* β-Si₃N₄ (space group P6₃/m, #176), +0.75% strain applied along the [0001] axis: PBE+D3 conduction-band effective mass 0.50 m0 [measured: Si3N4 (amorphous): electron mass 0.5 m_e (film, approximate value)]
* YCl3, sheet, +1.5% biaxial strain in its plane: r²SCAN conduction-band effective mass 2.56 m0